Computed values

Compound	Space group	System	Theory	Remark	Result
NH2 adsorbed on Mo(110) precovered with 2.3 (EtCp) per nm²	-	1.75 nm² cell	rev-vdW-DF2	-	net atoms-in-molecules (AIM) charge of the adsorbate -0.51 e; adsorption-induced work function shift Δφ -0.01 eV; highest adsorbate normal-mode frequency (harmonic approximation) 3365 cm⁻¹
IrF2* dissociation to IrF* + F* at the (100) surface of iridium	-	-	rev-vdW-DF2	this method missed its lab check	activation energy from the adsorbed reactant 0.12 eV
reactant complex of the gas-phase protolysis ScCp2Cl + N2H4 → Sc(NH2NH)Cp2 + HCl	-	S = 0	PW6B95-D3(BJ)//ωB97X-D3(BJ)	not checked against measurements	enthalpy minus the summed enthalpies of the isolated reactants, all at 298 K -103.8 kJ/mol
amorphous Ga-Zn oxide (Ga:Zn = 1:1)	-	Zn atom (bonded to 4 O; 3.22 Å from the defect) at an O vacancy (charge 0; the missing O was bonded to 3 Ga; nearest metals Ga at 1.5 Å, Ga at 1.9 Å, Ga at 2.1 Å, Zn at 3.2 Å and Zn at 3.6 Å)	DFT-r2SCAN	such values missed their lab check; a learned potential made the glass; includes a lasting rearrangement of the glass; the sign means little, as η is near 1	⁶⁷Zn quadrupolar coupling constant C_Q 25.9 MHz; quadrupolar asymmetry parameter η_Q 0.97
HfO2	Pca21	Y on Hf's site, charge 0, spin 1/2, about C1 symmetry, nucleus: Y with 7 O at 2.15 to 2.43 Å, part of the defect, 4.67 Å from the atom with the most spin	PBEsol on HSE06 geometries	a lower, rearranged state exists; the defect's images may have set the spin's place; the electron may be partly the host's own; the isotropic part lacks core polarization	⁸⁹Y isotropic hyperfine coupling constant -1.16 MHz; anisotropic ⁸⁹Y hyperfine parameter b (A∥ = a + 2b) -1.67 MHz
amorphous In-Zn-O with In:Zn = 1:2	-	84 O atoms, melt-quench model no. 3, without defects	DFT-r2SCAN	not checked against measurements; a learned potential made the glass	mean initial-state ΔE_B(O 1s) for the 35 sites with 2 In + 2 Zn coordination (zero at the mean of all O sites) 0.09 eV; mean initial-state ΔE_B(O 1s) for the 8 sites with 3 In + 1 Zn coordination (zero at the mean of all O sites) 0.02 eV; site-averaged O 1s binding energy shift ΔE_B neglecting final-state effects for the 3 atoms with a first coordination shell of 4 In, relative to the overall O average -0.03 eV; mean initial-state ΔE_B(O 1s) for the 19 sites with 1 In + 3 Zn coordination (zero at the mean of all O sites) -0.12 eV; site-averaged O 1s binding energy shift ΔE_B neglecting final-state effects for the 11 atoms with a first coordination shell of 4 Zn, relative to the overall O average 0.06 eV
an O vacancy with added H near the interface of amorphous HfO2 on amorphous SiO2	-	5.5 Å into the amorphous SiO2 from interface 1	HISS	one site in one model; one charge is only metastable; the passivant doesn't stay bonded at the defect; the same calculation in HSE06 missed its lab check	E(+2/+1) − E_V, with E_V of amorphous HfO2 -0.50 eV
wurtzite aluminum nitride	-	zinc-silicon pair (Zn_Al–Si_Al), charge +1, spin 1/2, about C1 symmetry, nucleus: N with 3 Al at 1.84 to 1.89 Å and 1 Zn at 1.95 Å, 3.28 Å from the atom with the most spin	r2SCAN on HSE06 geometries	-	¹⁴N quadrupole coupling constant e²qQ/h 0.99 MHz; atomic spin population (Voronoi partitioning) 0.065 electrons